Simulation summary

crystal  space group  case  method  remark  result
CuxAg1−xAlS2 (x = 0.25)  I-42d  disordered solid solution  DFT-r2SCAN  -  average Cu–S bond length 2.36 angstrom; average Ag–S bond length 2.55 angstrom
tetragonal elemental tantalum  P4_2/mnm  (110)-oriented surface, terminated by 2 Ta, with 2 Ta and 4 Ta beneath  DFT-r2SCAN  -  mean tensile surface stress (τ11 + τ22)/2 3.1 N/m
dicesium oxalate  P2_1/c  small electron polaron  DFT-r2SCAN  the carrier may be free  energy gain upon self-trapping 1.65 eV; Ec − Et 3.25 eV; lattice deformation energy 1.60 eV
TiGeTe6  C2/m  (100)-oriented surface, terminated by 2 Te, with 2 Te and Te beneath  r²SCAN+rVV10  -  shift of the outer Te atoms toward the vacuum, relative to the slab midplane 0.02 angstrom
palladium(IV) oxide  Pnnm  (010)-oriented surface, terminated by a half-occupied layer of O, with Pd, 2 O and Pd beneath  DFT-r2SCAN  -  surface formation energy 1.72 J m-2
MoEuO4F  P2_1/c  (010)-oriented surface, O-terminated, with O beneath, from the bulk band edges  DFT-HSE06  -  IP 9.89 eV
diamond cubic elemental silicon  Fd-3m  substitutional Zn paired with substitutional S  DFT-HSE06  -  total spin moment for q = +1 1 Bohr magnetons; total spin moment for q = 0 0 Bohr magnetons
yttrium carbide Y4C7  P2_1/c  B dopant on a C site, Wyckoff position 4e at (0.3, 0.65, 0.24)  r²SCAN with HSE06 band edges  further charges may be stable  (1-/3+) transition level above the valence band 0.01 eV; (1-/3+) transition level below the conduction band 1.17 eV